Computed values

Calculations on PtS6TaTi (P1, No. 1) with rev-vdW-DF2 (remark: doubtful: it relaxed to a cell whose proportions differ from the given one's by over 8%) yield an electronic density of states near the Fermi level (within about 0.4 eV) of 0.419 states/eV per atom.
With HISS, we obtain for As2La2Pd (P6_3/mmc, No. 194) an electronic density of states near the Fermi level (within about 0.4 eV) of 0.131 states/eV per atom.
Calculations on neutral Ru_{Al} in AlRu2W (Fm-3m, No. 225) (supercell size: 32 atoms) with hybrid DFT (HSE06) yield an electronic density of states near the Fermi level (within about 0.4 eV) of 0.665 states/eV per atom.
Calculations on Mg substituting for Al in gamma-TiAl (P4/mmm) (12.5% Mg) with OFR2 yield an electronic density of states near the Fermi level (within about 0.4 eV) of 0.908 states/eV per atom.
Calculations on neutral Va_{Ti} (site 1 of 4) in CN3Ti8 (P-4m2, No. 115) (supercell size: 24 atoms) with DFT (r2SCAN) yield an electronic density of states near the Fermi level (within about 0.4 eV) of 0.588 states/eV per atom.
With DFT-LDA, we obtain for AuGa2PdSr (Cmme, No. 67) an electronic density of states near the Fermi level (within about 0.4 eV) of 0.490 states/eV per atom.
With r²SCAN+D3(BJ), we obtain for N_{O} (next to 4 La) in pyrochlore Ir2La2O7 (substituted fraction x = 1/28) an electronic density of states near the Fermi level (within about 0.4 eV) of 0.404 states/eV per atom.
With DFT (PBEsol), we obtain for Ta_{W} (next to 6 Mo and 2 W) in MoW2 (C2/m, No. 12) (substituted fraction x = 1/16) an electronic density of states near the Fermi level (within about 0.4 eV) of 0.495 states/eV per atom.
Calculations on neutral Va_{Ti} (14-fold site) in AlFe5Ti4 (P4/mmm, No. 123) (supercell size: 40 atoms) with r²SCAN+rVV10 yield an electronic density of states near the Fermi level (within about 0.4 eV) of 0.430 states/eV per atom, a spin polarization near the Fermi level of -31.90 %, a total spin moment ms of the cell of 6.42 μ_B and a largest on-site spin moment of 2.202 μ_B.
With r²SCAN+SOC, we obtain for Au4YZn3 (R-3m, No. 166) an electronic density of states near the Fermi level (within about 0.4 eV) of 0.354 states/eV per atom.
With DFT (r2SCAN), we obtain for AlCu3Ni (Cm, No. 8) an electronic density of states near the Fermi level (within about 0.4 eV) of 0.449 states/eV per atom.
With r²SCAN+rVV10, we obtain for neutral Va_{La} in AgLaNiSi2 (P4/nmm, No. 129) (supercell size: 30 atoms) an electronic density of states near the Fermi level (within about 0.4 eV) of 0.414 states/eV per atom.
Calculations on Ag9GaIn2 (P4/mmm, No. 123) with HISS yield an electronic density of states near the Fermi level (within about 0.4 eV) of 0.274 states/eV per atom.
With DFT (r2SCAN), we obtain for neutral Va_{Ti} (site 2 of 2) in C8NbTa3Ti4 (P-1, No. 2) (supercell size: 32 atoms) an electronic density of states near the Fermi level (within about 0.4 eV) of 0.234 states/eV per atom.
Calculations on Nb_{Sn} in CoSn2 (I4/mcm, No. 140) (Nb doping level: 6.25%) with hybrid DFT (HSE06) yield an electronic density of states near the Fermi level (within about 0.4 eV) of 0.350 states/eV per atom.
Calculations on Hg3LaMg3Pd6Sr2 (F222, No. 22) with hybrid DFT (HSE06) yield an electronic density of states near the Fermi level (within about 0.4 eV) of 0.354 states/eV per atom.